Calculated properties

crystal	space group	system	measured	theory	result
hexagonal Nb3TaN4	P-6m2	-	-	GGA-PBEsol	lattice constant a 2.955 Å; lattice constant c 11.04 Å; density 10.26 g/cm³; mean distance to the nearest neighbour 2.191 Å; shortest distance between two atoms 2.190 Å
trigonal Nb2C	P-3m1	-	a = 3.122, c = 4.964 Å (Mo2C type)	GGA-PBE	lattice constant a 3.132 Å; lattice constant c 4.980 Å
monoclinic Ga2Al2AsPSb2	Pm	Si dopant on an Al site (SiAl) (next to 1 As and 3 Sb), 12.5% Si substitution	-	GGA-PBE	lattice constant a 7.264 Å; lattice constant b 4.191 Å; lattice constant c 7.259 Å; mean distance from the doped site to its 4 nearest neighbours 2.540 Å; change in volume per atom 0.029 %
orthorhombic NbW2VS8	Pmm2	As dopant on a S site (As_S) (next to 2 Nb and 1 W), 6.25% As substitution	-	PBE+D3(BJ)	lattice constant a 3.177 Å; lattice constant b 11.93 Å; lattice constant c 5.525 Å; mean distance from the doped site to its 3 nearest neighbours 2.626 Å; change in volume per atom -0.045 %
orthorhombic Al3Ga2AsSb4	Imm2	-	-	GGA-PBE	lattice constant a 4.338 Å; lattice constant b 4.345 Å; lattice constant c 30.57 Å; density 4.510 g/cm³; mean distance to the nearest neighbour 2.642 Å; shortest distance between two atoms 2.548 Å
trigonal GaLuO3	P3m1	Zr dopant on a Lu site (ZrLu), (0001) biaxial strain ε_∥ = -3.6% (ordered-cell indexing), 14.3% Zr	-	GGA-PBEsol	lattice constant a 3.184 Å; lattice constant c 7.009 Å; mean distance from the doped site to its 6 nearest neighbours 2.094 Å; change in volume per atom 3.799 %
monoclinic Pt2TiZrTe8	P2/m	Bi dopant on a Te site (BiTe) (site 2 of 4), 12.5% Bi substitution	-	r2SCAN+D3(BJ)	lattice constant a 6.900 Å; lattice constant b 3.969 Å; lattice constant c 12.02 Å; mean distance from the doped site to its 3 nearest neighbours 2.771 Å; change in volume per atom 0.842 %
monoclinic ZnMg3O4	Cm	Al dopant on a Mg site (AlMg) (site 1 of 3), 8.33% Al doping, -1.5% biaxial strain in the (11-20) plane	-	GGA-PBEsol	lattice constant a 5.602 Å; lattice constant b 3.335 Å; lattice constant c 10.03 Å; mean distance from the doped site to its 4 nearest neighbours 1.803 Å; change in volume per atom 0.088 %